Calculated properties

transition-state theory on optB88-vdW//r2SCAN+rVV10 run on OH-terminated amorphous SiO₂ (4.1 OH nm⁻²), reaction O-H* + Hf(NMe2)4 → O-Hf(NMe2)3* + HNMe2 (Hf(NMe2)4 = tetrakis(dimethylamido)hafnium) at a full inhibitor layer of bis(dimethylamino)dimethylsilane (bound by SiMe2(NMe2)2 + H* → SiC4H12N* + C2H7N; 2.1 per nm²), supercell area 1.45 nm², p_gas = 10 Pa (remark: not checked against measurements; one patch of a glass that a learned potential made; the slab has a lower form; with estimated vibrations) finished: log10 of the net rate per site in s⁻¹, ignoring competing reactions (150 °C) = 0.4, log10 of the net rate per site in s⁻¹, ignoring competing reactions (250 °C) = -0.4, log10 of the net rate per site in s⁻¹, ignoring competing reactions (350 °C) = -1.0
transition-state theory on r2SCAN+rVV10 run on bare TiN(100), reaction RuCp2 → C10H9Ru* + H* (by C-H scission, on the surface's metal atoms; RuCp2 = bis(cyclopentadienyl)ruthenium), 1.16 nm² cell, gas at 10 Pa (remark: this method missed its lab check on sticking probabilities; a structure isn't fully relaxed) finished: log10 of the reverse rate constant in s⁻¹ (250 °C) = 11.2
ωB97M-V//ωB97X-D3(BJ) run on H atom loss from gas-phase InH₂(NH₂)⁻ to give InH(NH₂)⁻ (remark: not checked against measurements; a structure keeps a stray imaginary mode) finished: dissociation energy at 0 K = 1.87 eV
DFT-PBEsol run on Ru self-diffusion along the coincidence interface of Ru(0001) with TiN(001), periodic interface cell with 16:11 surface cells, 4.3° between the lattices, TiN strain 3.1% × -0.2% (remark: the same calculation in r2SCAN missed its lab check; an idealized interface) finished: formation energy of the Ru vacancy = 0.53 eV, formation energy of the Ru self-interstitial = 4.17 eV
r2SCAN ΔSCF run on amorphous gallium-zinc oxide (5:1 Ga:Zn), Zn atom (neighbours O at 1.88, 1.92, 1.97 and 2.00 Å; nearest metal Ga at 3.00 Å; 2.52 Å from the defect) at interstitial H (charge +1; as a hydroxyl; nearest metals Ga at 2.5 Å, Ga at 2.5 Å, Zn at 2.5 Å, Zn at 2.5 Å and Ga at 2.6 Å) (remark: not checked against measurements; a learned potential made the glass; includes a lasting rearrangement of the glass; without the cell's charged background, about 0.2 eV higher per unit of positive charge) finished: core-level Zn 2p binding-energy shift (relative to its element's mean in the defect-free film) = -0.55 eV
r2SCAN+rVV10 run on HCHO on 2×1-reconstructed Si₀.₅Ge₀.₅(100) with both atoms of each dimer capped by one H, not dissociated, surface concentration 0.82E14 cm-2 (remark: not checked against measurements; one random arrangement of the alloy; at best metastable, as a reacted form is lower in r2SCAN+rVV10) finished: adsorption energy (negative if bound) = -0.27 eV
DFT-PBEsol run on the bcc Ta(110) / fcc Cu(111) junction, the lowest in energy of 3 small samples, listed from the bottom up, matched at 10:14 surface cells, strained by up to 1.6%, each crystal's close-packed rows turned from the last one's by 9°, with about 50% of the atoms exchanged at random between the two interfacial planes (remark: the same calculation in r2SCAN missed its lab check; the mixing is imposed, and needn't be stable) finished: work of adhesion (between the lower Ta and the upper Cu, including the energy of unmixing) = 2.75 J/m²
DFT-HSE06 run on amorphous SiO2 on amorphous InGaZnO4, In atom (bonded to 5 O at 2.07 to 2.32 Å; 4.2 Å from the defect's centre; 0.3 Å into the amorphous InGaZnO4 from the interface) at an O vacancy with added H (charge +3; 1.8 Å into the amorphous InGaZnO4 from the interface) in a stack (remark: one small model of the interface; includes a wider rearrangement of the stack; atoms move off their sites; the passivant doesn't stay bonded at the defect) finished: intrinsic-atomic-orbital (IAO) charge of In (ground state) = 1.31 e
scalar-relativistic r2SCAN run on isolated Mg⁰–Lu⁰ atom pair, lowest-energy state found, classical scattering from the repulsive branch, Mg incident on Lu at rest, as a function of laboratory energy (remark: not checked against measurements) finished: nuclear stopping cross section (at 114 eV) = 93.1 eV Å², nuclear stopping cross section (at 342 eV) = 160 eV Å², nuclear stopping cross section (at 1139 eV) = 272 eV Å², nuclear stopping cross section (at 3417 eV) = 411 eV Å²
rev-vdW-DF2 run on C₂H₂ on Ru(0001) with one hcp-hollow O per four surface Ru atoms in a (2×2) arrangement, not dissociated, surface concentration 0.99E14 cm-2 finished: shortest bond from adsorbate C to surface Ru = 2.04 Å
r2SCAN + Landauer transport run on interstitial O at the asymmetric 61.9° grain boundary (1 -5 5)/(-7 -1 1) (Σ17) in bcc Mo, site ranked 51 of 60 from the most stable by a learned potential, 0.71 solute atoms per nm² (remark: this method missed its lab check on pure metals' clean boundaries) finished: specific resistance added to the clean boundary's = -0.015 fΩ m², specific resistance = 0.937 fΩ m², mean electron reflection probability (incident from the (1 -5 5) grain) = 51.7 %, mean electron reflection probability (incident from the (-7 -1 1) grain) = 54.3 %, Landauer conductance per area = 0.5655 ×10¹⁵ S/m²
DFT-PBEsol run on polar o-Hf₀.₅Zr₀.₅O₂ co-doped on the cation sublattice with Lu (12.5%) and Nb (12.5%), no applied stress, one quasirandom Hf₁₂Zr₁₂Lu₄Nb₄O₆₄ supercell, single-domain homogeneous reversal by way of the T phase (P4_2/nmc) (remark: not checked against measurements) finished: switching barrier = 43.9 meV per formula unit, energy of the reversed state relative to the start, with the dopants left in place = -2.6 meV per formula unit, spontaneous polarization (half the charge switched along c) = 54.7 μC/cm²